First-principles data

[r²SCAN + spin-orbit coupling] Ag3VS4 (Pmn21), holes (remark: The undoped crystal's own electrons and holes change the coefficient by 10 μV/K or more up to 10¹⁸ per cm³ at 600 K and up to 10¹⁹ at 900 K, and the second set's often at heavier doping and lower temperature too. Those values hang on the gap, and on giving electrons and holes the same relaxation time. r2SCAN usually makes a gap too narrow. HSE06 gives these bands a gap of 1.38 eV): Seebeck coefficient at 600 K and a carrier concentration of 1e+18 cm⁻³ = 600 μV K⁻¹, Seebeck coefficient at 600 K and a carrier concentration of 1e+19 cm⁻³ = 413 μV K⁻¹, Seebeck coefficient at 600 K and a carrier concentration of 1e+20 cm⁻³ = 225 μV K⁻¹, Seebeck coefficient at 600 K and a carrier concentration of 1e+21 cm⁻³ = 79 μV K⁻¹
[HSE06 + spin-orbit coupling] BeGeSb2 (I-42d), electrons: Seebeck coefficient at 600 K and a carrier concentration of 1e+18 cm⁻³ = -234 μV K⁻¹, Seebeck coefficient at 600 K and a carrier concentration of 1e+19 cm⁻³ = -296 μV K⁻¹, Seebeck coefficient at 600 K and a carrier concentration of 1e+20 cm⁻³ = -135 μV K⁻¹, Seebeck coefficient at 600 K and a carrier concentration of 1e+21 cm⁻³ = -70 μV K⁻¹
[HSE06 + spin-orbit coupling] arsenopyrite-type RhSb2, holes: Seebeck coefficient at 600 K and a carrier concentration of 1e+18 cm⁻³ = 42 μV K⁻¹, Seebeck coefficient at 600 K and a carrier concentration of 1e+19 cm⁻³ = 143 μV K⁻¹, Seebeck coefficient at 600 K and a carrier concentration of 1e+20 cm⁻³ = 192 μV K⁻¹, Seebeck coefficient at 600 K and a carrier concentration of 1e+21 cm⁻³ = 79 μV K⁻¹
[HSE06 + spin-orbit coupling] ScOF (P21/c), holes: Seebeck coefficient at 600 K and a carrier concentration of 1e+18 cm⁻³ = 823 μV K⁻¹, Seebeck coefficient at 600 K and a carrier concentration of 1e+19 cm⁻³ = 624 μV K⁻¹, Seebeck coefficient at 600 K and a carrier concentration of 1e+20 cm⁻³ = 426 μV K⁻¹, Seebeck coefficient at 600 K and a carrier concentration of 1e+21 cm⁻³ = 230 μV K⁻¹
[HSE06 + spin-orbit coupling] YHSe (P-6m2), holes: Seebeck coefficient at 600 K and a carrier concentration of 1e+18 cm⁻³ = 431 μV K⁻¹, Seebeck coefficient at 600 K and a carrier concentration of 1e+19 cm⁻³ = 239 μV K⁻¹, Seebeck coefficient at 600 K and a carrier concentration of 1e+20 cm⁻³ = 88 μV K⁻¹
[r²SCAN + spin-orbit coupling] Rb3CoC6N6 (P21/c), holes (remark: The holes are so heavy that they may hop rather than move in bands, which the calculation assumes): Seebeck coefficient at 600 K and a carrier concentration of 1e+18 cm⁻³ = 819 μV K⁻¹, Seebeck coefficient at 600 K and a carrier concentration of 1e+19 cm⁻³ = 620 μV K⁻¹, Seebeck coefficient at 600 K and a carrier concentration of 1e+20 cm⁻³ = 422 μV K⁻¹, Seebeck coefficient at 600 K and a carrier concentration of 1e+21 cm⁻³ = 225 μV K⁻¹
[r²SCAN + spin-orbit coupling] half-Heusler PtScSb, holes (remark: The undoped crystal's own electrons and holes change the coefficient by 10 μV/K or more up to 10¹⁸ per cm³ at 600 K and up to 10¹⁹ at 900 K, and the second set's often at heavier doping and lower temperature too. Those values hang on the gap, and on giving electrons and holes the same relaxation time. HSE06 gives these bands a gap of 0.79 eV): Seebeck coefficient at 600 K and a carrier concentration of 1e+18 cm⁻³ = 463 μV K⁻¹, Seebeck coefficient at 600 K and a carrier concentration of 1e+19 cm⁻³ = 327 μV K⁻¹, Seebeck coefficient at 600 K and a carrier concentration of 1e+20 cm⁻³ = 152 μV K⁻¹, Seebeck coefficient at 600 K and a carrier concentration of 1e+21 cm⁻³ = 53 μV K⁻¹
[r²SCAN + spin-orbit coupling] Ca2AsI (R-3m), CB electrons: Seebeck coefficient at 600 K and a carrier concentration of 1e+18 cm⁻³ = -598 μV K⁻¹, Seebeck coefficient at 600 K and a carrier concentration of 1e+19 cm⁻³ = -400 μV K⁻¹, Seebeck coefficient at 600 K and a carrier concentration of 1e+20 cm⁻³ = -210 μV K⁻¹, Seebeck coefficient at 600 K and a carrier concentration of 1e+21 cm⁻³ = -68 μV K⁻¹
[r²SCAN + spin-orbit coupling] BaLiB3S6 (Cc), holes: Seebeck coefficient at 600 K and a carrier concentration of 1e+18 cm⁻³ = 727 μV K⁻¹, Seebeck coefficient at 600 K and a carrier concentration of 1e+19 cm⁻³ = 529 μV K⁻¹, Seebeck coefficient at 600 K and a carrier concentration of 1e+20 cm⁻³ = 331 μV K⁻¹, Seebeck coefficient at 600 K and a carrier concentration of 1e+21 cm⁻³ = 134 μV K⁻¹
[HSE06 + spin-orbit coupling] HfSc2S5 (Cmcm), holes: Seebeck coefficient at 600 K and a carrier concentration of 1e+18 cm⁻³ = 554 μV K⁻¹, Seebeck coefficient at 600 K and a carrier concentration of 1e+19 cm⁻³ = 357 μV K⁻¹, Seebeck coefficient at 600 K and a carrier concentration of 1e+20 cm⁻³ = 174 μV K⁻¹, Seebeck coefficient at 600 K and a carrier concentration of 1e+21 cm⁻³ = 59 μV K⁻¹
[HSE06 + spin-orbit coupling] PON (I212121), electrons: Seebeck coefficient at 600 K and a carrier concentration of 1e+18 cm⁻³ = -625 μV K⁻¹, Seebeck coefficient at 600 K and a carrier concentration of 1e+19 cm⁻³ = -429 μV K⁻¹, Seebeck coefficient at 600 K and a carrier concentration of 1e+20 cm⁻³ = -245 μV K⁻¹, Seebeck coefficient at 600 K and a carrier concentration of 1e+21 cm⁻³ = -100 μV K⁻¹
[r²SCAN + spin-orbit coupling] VSnAgO5 (C2/c), holes (remark: The undoped crystal's own electrons and holes change the coefficient by 10 μV/K or more up to 10¹⁸ per cm³ at 900 K, and the second set's often at heavier doping and lower temperature too. Those values hang on the gap, and on giving electrons and holes the same relaxation time. r2SCAN usually makes a gap too narrow. HSE06 gives these bands a gap of 2.76 eV; The holes are so heavy that they may hop rather than move in bands, which the calculation assumes): Seebeck coefficient at 600 K and a carrier concentration of 1e+18 cm⁻³ = 806 μV K⁻¹, Seebeck coefficient at 600 K and a carrier concentration of 1e+19 cm⁻³ = 607 μV K⁻¹, Seebeck coefficient at 600 K and a carrier concentration of 1e+20 cm⁻³ = 408 μV K⁻¹, Seebeck coefficient at 600 K and a carrier concentration of 1e+21 cm⁻³ = 206 μV K⁻¹
[r²SCAN + spin-orbit coupling] Ga2S3 (I41md), CB electrons: Seebeck coefficient at 600 K and a carrier concentration of 1e+18 cm⁻³ = -642 μV K⁻¹, Seebeck coefficient at 600 K and a carrier concentration of 1e+19 cm⁻³ = -445 μV K⁻¹, Seebeck coefficient at 600 K and a carrier concentration of 1e+20 cm⁻³ = -252 μV K⁻¹, Seebeck coefficient at 600 K and a carrier concentration of 1e+21 cm⁻³ = -97 μV K⁻¹
[HSE06 + spin-orbit coupling] WSrBa2O6 (R-3), holes: Seebeck coefficient at 600 K and a carrier concentration of 1e+18 cm⁻³ = 847 μV K⁻¹, Seebeck coefficient at 600 K and a carrier concentration of 1e+19 cm⁻³ = 649 μV K⁻¹, Seebeck coefficient at 600 K and a carrier concentration of 1e+20 cm⁻³ = 450 μV K⁻¹, Seebeck coefficient at 600 K and a carrier concentration of 1e+21 cm⁻³ = 250 μV K⁻¹
[r²SCAN + spin-orbit coupling] GaSr3P3 (Cmce), CB electrons (remark: The undoped crystal's own electrons and holes change the coefficient by 10 μV/K or more up to 10¹⁸ per cm³ at 900 K, and the second set's often at heavier doping and lower temperature too. Those values hang on the gap, and on giving electrons and holes the same relaxation time. r2SCAN usually makes a gap too narrow. HSE06 gives these bands a gap of 1.37 eV): Seebeck coefficient at 600 K and a carrier concentration of 1e+18 cm⁻³ = -512 μV K⁻¹, Seebeck coefficient at 600 K and a carrier concentration of 1e+19 cm⁻³ = -317 μV K⁻¹, Seebeck coefficient at 600 K and a carrier concentration of 1e+20 cm⁻³ = -145 μV K⁻¹, Seebeck coefficient at 600 K and a carrier concentration of 1e+21 cm⁻³ = -57 μV K⁻¹
[r²SCAN + spin-orbit coupling] Ta2LaSrO3N3 (P1), holes: Seebeck coefficient at 600 K and a carrier concentration of 1e+18 cm⁻³ = 709 μV K⁻¹, Seebeck coefficient at 600 K and a carrier concentration of 1e+19 cm⁻³ = 511 μV K⁻¹, Seebeck coefficient at 600 K and a carrier concentration of 1e+20 cm⁻³ = 313 μV K⁻¹, Seebeck coefficient at 600 K and a carrier concentration of 1e+21 cm⁻³ = 122 μV K⁻¹